Simulation summary

With BEEF-vdW on rev-vdW-DF2 geometries, we obtain for an ordered monolayer of the phosphonic acid C4H11O3P (R-PO(OH)2 → RPO3* + H2, R = butyl) on bare Au(111) (4.58 molecules per nm², 1 per cell) (remark: this kind of calculation missed its lab check; such changes were mostly too negative; without the herringbone reconstruction) a WF shift vs. uncoated substrate of 0.27 eV.
Calculations on Al(CH3) adsorbed on Al-terminated NiAl(100) with rev-vdW-DF2 yield a total net Bader charge summed over the adsorbate atoms of 0.27 e, a ΔΦ (after minus before adsorption) at one adsorbate per 1.0 nm² of 0.20 eV and a highest harmonic wavenumber of the adsorbate of 3015 cm^-1.
With RPBE on r2SCAN geometries, we obtain for vacancy-mediated migration of Li in AlSc in No. 221 (Sc-substitutional, in a pair with V_Sc, rich limits at Δμi = 0 or zero vacancy formation energy, whichever is reached first, without other compounds) (remark: the same calculation in r2SCAN missed its lab check; the whole cell distorts, so it may depend on the cell's size; an upper bound; diffusion in real samples may be far faster) a diffusion activation energy at the equilibrium vacancy concentration under Sc-rich conditions of 2.53 eV and a diffusion activation energy at the equilibrium vacancy concentration under Al-rich conditions of 1.67 eV.
With G0W0@ωB97X-D3(BJ)//ωB97X-D3(BJ), we obtain for gaseous MoCl4(PMe3) (name: tetrachloro(trimethylphosphine)molybdenum) (remark: not checked against measurements) a binding energy of occupied level 13 counted down from the HOMO, degenerate levels counted once of 14.6 eV, a binding energy of occupied level 14 counted down from the HOMO, degenerate levels counted once of 15.1 eV, a binding energy of occupied level 15 counted down from the HOMO, degenerate levels counted once of 15.8 eV, a binding energy of occupied level 16 counted down from the HOMO, degenerate levels counted once of 16.2 eV, a binding energy of occupied level 17 counted down from the HOMO, degenerate levels counted once of 18.8 eV and a binding energy of occupied level 18 counted down from the HOMO, degenerate levels counted once of 23.4 eV.